Computed values

formula	space group	method	result
AlCs3F6	R-3c, #167	r2SCAN	density 4.16 g/cm³; cohesive energy 4.48 eV/atom
TlZn4As3	Amm2, #38	r2SCAN	density 6.64 g/cm³; energy above competing phases 19 meV/atom; cohesive energy 2.25 eV/atom
AgCuMgLa	F-43m, #216	r2SCAN	density 6.29 g/cm³; energy above competing phases 71 meV/atom; cohesive energy 3.26 eV/atom; states at Fermi level 1.07 per eV per atom
Ga4IrY	Pmma, #51	r2SCAN	density 8.67 g/cm³; energy above competing phases 97 meV/atom; cohesive energy 4.38 eV/atom; states at Fermi level 0.28 per eV per atom